Calculations on BeTi$_{11}$O$_{20}$ (space group No. 2) with r2SCAN+U yield a formation energy per atom of -3.19 eV atom⁻¹.

Calculations on LiNbMnAl (space group No. 216) with DFT-r2SCAN yield a formation energy per atom of -0.07 eV atom⁻¹.

With r2SCAN+U, we obtain for NiCoIr2O6 (space group P2/m) a formation energy per atom of -1.01 eV atom⁻¹.

Calculations on Zr$_{4}$TaNbN$_{6}$ (space group No. 187) with DFT-r2SCAN yield a formation energy per atom of -1.69 eV atom⁻¹.

Calculations on Ca$_{3}$MoO$_{5}$ (space group No. 62) with DFT-r2SCAN yield a formation energy per atom of -2.80 eV atom⁻¹.

With DFT-r2SCAN, we obtain for WMo$_{2}$N$_{6}$ (space group No. 156) a formation energy per atom of -0.39 eV atom⁻¹.

With r2SCAN+rVV10, we obtain for ErZrSbO5 (space group Pbcn) a formation energy per atom of -3.15 eV atom⁻¹.

With r2SCAN+rVV10, we obtain for La3NbS5 (space group C2/m) a formation energy per atom of -2.20 eV atom⁻¹.